GaAlSe3 in Cm | r²SCAN+rVV10 | crystal density: 4.48 g/cc | formation energy ΔEcp relative to the most competing phases: 11 meV per atom | cohesive energy per atom: 3.81 eV per atom
Ca₄RuSi in P4/nmm | r²SCAN | crystal density: 2.51 g/cc | cohesive energy per atom: 3.56 eV per atom
Na₂BiAsS₄ in P1 | r²SCAN+rVV10 | crystal density: 4.06 g/cc | formation energy ΔEcp relative to the most competing phases: 35 meV per atom | cohesive energy per atom: 3.29 eV per atom
Lu₃Os in Pnma | r²SCAN | crystal density: 12.07 g/cc | formation energy ΔEcp relative to the most competing phases: -24 meV per atom | cohesive energy per atom: 5.54 eV per atom | Fermi-level density of states: 0.61 per eV per atom
PbIn₈O₈ in Fm3̄m | r²SCAN | crystal density: 6.80 g/cc | formation energy ΔEcp relative to the most competing phases: 209 meV per atom | cohesive energy per atom: 3.86 eV per atom | Fermi-level density of states: 0.42 per eV per atom
Nb₃Ga in Cmcm | PBEsol | crystal density: 8.63 g/cc | formation energy ΔEcp relative to the most competing phases: 24 meV per atom | Fermi-level density of states: 0.51 per eV per atom
Sc₅CS₄ in I4/m | r²SCAN | crystal density: 3.60 g/cc | formation energy ΔEcp relative to the most competing phases: 23 meV per atom | cohesive energy per atom: 5.84 eV per atom | Fermi-level density of states: 0.44 per eV per atom
MgHgSb2 in P21/c | r²SCAN+rVV10 | crystal density: 6.83 g/cc | formation energy ΔEcp relative to the most competing phases: 78 meV per atom | cohesive energy per atom: 2.15 eV per atom
IrGaGe in C2/m | r²SCAN | crystal density: 11.45 g/cc | formation energy ΔEcp relative to the most competing phases: 48 meV per atom | cohesive energy per atom: 4.98 eV per atom | Fermi-level density of states: 0.308 per eV per atom
TaOBr₂ in Pmmn | vdW-DF-cx | crystal density: 6.50 g/cc | formation energy ΔEcp relative to the most competing phases: -11 meV per atom
CuNi₄O₅ in C2/m | r²SCAN+U | crystal density: 6.82 g/cc | formation energy ΔEcp relative to the most competing phases: 39 meV per atom
IrIn2 in Fddd | r²SCAN | crystal density: 11.69 g/cc | formation energy ΔEcp relative to the most competing phases: 29 meV per atom | cohesive energy per atom: 4.23 eV per atom | Fermi-level density of states: 0.49 per eV per atom
Pd₂HfS₆ in P3̄m1 | r²SCAN+rVV10 | crystal density: 5.24 g/cc | formation energy ΔEcp relative to the most competing phases: 88 meV per atom | cohesive energy per atom: 4.53 eV per atom
Cu₂In₃Sn in Fmm2 | PBEsol | crystal density: 8.46 g/cc | formation energy ΔEcp relative to the most competing phases: 15 meV per atom | Fermi-level density of states: 0.31 per eV per atom
TiTaO₃N in P2₁ | r²SCAN | crystal density: 7.89 g/cc | formation energy ΔEcp relative to the most competing phases: 58 meV per atom | cohesive energy per atom: 7.02 eV per atom
Ti₄VN₃ in C2/m | r²SCAN | crystal density: 5.22 g/cc | cohesive energy per atom: 6.19 eV per atom | Fermi-level density of states: 0.414 per eV per atom
Tl₂CaTe₂ in R3̄m | rev-vdW-DF2 | crystal density: 6.73 g/cc | formation energy ΔEcp relative to the most competing phases: 36 meV per atom
Si₂As₂O₇ in C2 | r²SCAN | crystal density: 3.01 g/cc | formation energy ΔEcp relative to the most competing phases: 48 meV per atom | cohesive energy per atom: 5.35 eV per atom
Nb4CN2 in C2/m | r²SCAN | crystal density: 8.04 g/cc | formation energy ΔEcp relative to the most competing phases: 129 meV per atom | cohesive energy per atom: 7.03 eV per atom | Fermi-level density of states: 0.42 per eV per atom
LiTaO₃ in P2₁/c | r²SCAN | crystal density: 7.01 g/cc | cohesive energy per atom: 6.50 eV per atom [observed: LiTaO3 (3m, R3c): density 7.45 g/cm³ (single crystal)]
SnIrTe in P213 | r²SCAN+rVV10 | crystal density: 10.85 g/cc | formation energy ΔEcp relative to the most competing phases: 158 meV per atom | cohesive energy per atom: 4.78 eV per atom | Fermi-level density of states: 0.78 per eV per atom
Sc₆GeSe₅ in C2/m | r²SCAN | crystal density: 4.96 g/cc | formation energy ΔEcp relative to the most competing phases: 0 meV per atom | cohesive energy per atom: 5.11 eV per atom | Fermi-level density of states: 0.51 per eV per atom
Li₃MgHf₈Zr₄N₁₆ in Fmm2 | r²SCAN | crystal density: 9.35 g/cc | formation energy ΔEcp relative to the most competing phases: 20 meV per atom | cohesive energy per atom: 6.70 eV per atom | Fermi-level density of states: 0.15 per eV per atom
ZnCoS₂ in P4̄m2 | r²SCAN | crystal density: 4.16 g/cc | formation energy ΔEcp relative to the most competing phases: 12 meV per atom | cohesive energy per atom: 3.74 eV per atom